DFT results

- Ga$_{3}$AlSeTe$_{5}$ (Cm): PET-OMAD-S (machine-learned potential) shear modulus (Hill average) 18.14 GPa, Young's modulus (Hill average) 43.98 GPa, Poisson's ratio (Hill average) 0.212, longitudinal speed of sound in a polycrystal 3.053 km/s, transverse speed of sound in a polycrystal 1.845 km/s, elastic Debye temperature 196.1 K
- CaV$_{2}$O$_{6}$ (C2/c): DFT (PBEsol) shear modulus (Hill average) 17.74 GPa, Young's modulus (Hill average) 46.00 GPa, Poisson's ratio (Hill average) 0.296, longitudinal speed of sound in a polycrystal 4.723 km/s, transverse speed of sound in a polycrystal 2.542 km/s
- Nb$_{2}$CSi (P6$_{3}$/mmc): PET-OMAD-S (machine-learned potential) shear modulus (Hill average) 104.5 GPa, Young's modulus (Hill average) 266.6 GPa, elastic constant C11 286.6 GPa, elastic constant C12 126.2 GPa, elastic constant C13 163.8 GPa, elastic constant C33 310.8 GPa
- Sr$_{2}$Ca$_{6}$Si$_{3}$Ge (Pm): PET-OMat-S+D3(BJ) (machine-learned potential) shear modulus (Hill average) 23.28 GPa, Young's modulus (Hill average) 57.85 GPa, highest zone-centre vibration of the computed cell 260.4 cm⁻¹, energy of mixing from SrCa3Ge2 and SrCa3Si2 in the Pmc21 structure -0.074 meV/atom, Poisson's ratio (Hill average) 0.242, longitudinal speed of sound in a polycrystal 4.908 km/s